Simulation summary

InThLa2 (No. 123) | r2SCAN | phonon-limited resistivity at 300 K along the best direction in r2SCAN 123.70 μΩ cm | ratio of the highest to the lowest resistivity by direction in r2SCAN 1.09 | phonon-limited resistivity at 77 K by Ziman's formula in r2SCAN 29.78 μΩ cm | rise of the phonon-limited resistivity with temperature at 300 K in r2SCAN 0.34 % per K | Drude lifetime of the electrons at 300 K in r2SCAN 2.6 fs | plasma energy in r2SCAN 3.82 eV
Pb4BaSe5 (No. 139) | r2SCAN+rVV10 | formation energy -0.99 eV per atom
Ba2TiO3(TeO3) (R3m) | HSE06 | calculated band gap 3.75 eV
Zn2Ni3Th (No. 191) | r2SCAN | magnetic moment 0.00 μB per atom
Sn4Ba3F2 (No. 139) | r2SCAN+rVV10 | volume 31.6 Å³ per atom
AlMo2Nb (No. 131) | PBEsol | density 8.32 g/cm³ | states at Fermi level 0.62 per eV per atom
ZnLuCsTe3 (No. 63), start: r²SCAN | G0W0@r2SCAN | least direct gap by G0W0 from r2SCAN 2.65 eV | excess of the least direct gap over the band gap by G0W0 from r2SCAN 0.00 eV
CuPd2Sb (No. 225) | r2SCAN | calculated band gap 0.00 eV
PdCsBr3 (No. 71) | r2SCAN+rVV10 | formation energy -1.01 eV per atom
AuRbBrCl2 (No. 12) | r2SCAN+rVV10 | calculated band gap 0.65 eV
CaTlBr3 (No. 63) | HSE06 | calculated band gap 4.62 eV
GaNiLi2 (No. 216) | PBEsol | density 4.84 g/cm³ | states at Fermi level 0.44 per eV per atom
CdCs2O2 (No. 139) | a calculation of effective masses (r2SCAN on HSE06's structure, without spin-orbit coupling) | hole mass in the lightest direction 2.09 mₑ | hole mass in the heaviest direction 2.32 mₑ | holes' distance to the next band at their edge 0.18 eV | electrons' least distance to the next band, among the states near their edge 1.82 eV | holes' least distance to the next band, among the states near their edge 0.00 eV
Cd2Cs3I2Br5 (No. 139) | PBEsol | formation energy -1.28 eV per atom
KGeBrF2 (No. 4) | r2SCAN+rVV10 | formation energy -2.12 eV per atom
TlCu2Te2 (I4/mmm) | r2SCAN+rVV10 | density 8.03 g/cm³ | energy above competing phases -28 meV/atom | cohesive energy 3.31 eV/atom | states at Fermi level 0.33 per eV per atom
MgZnTh2N4 (Pmc21) | HSE06 | calculated band gap 1.42 eV
VMnCs2Br6 (No. 225) | r2SCAN+U+rVV10 | density 4.63 g/cm³ | energy above competing phases 47 meV/atom
InTcHf2 (No. 123) | r2SCAN | calculated band gap 0.00 eV
Bi2LaO4Cl (No. 123) | r2SCAN+rVV10 | frequency of ²⁰⁹Bi's highest NQR line 35.22 MHz
MoSi2P4 (No. 194) | HSE06 | calculated least direct gap 1.19 eV
CuSmS2 (No. 14) | r2SCAN | density 5.97 g/cm³ | energy above competing phases -31 meV/atom
Rh2KAs2 (No. 139) | PBEsol with the coupling to phonons | Sommerfeld coefficient γ 4.51 mJ/(mol K²)
MoHf2B2 (No. 127) | PBEsol | density 12.09 g/cm³ | states at Fermi level 0.48 per eV per atom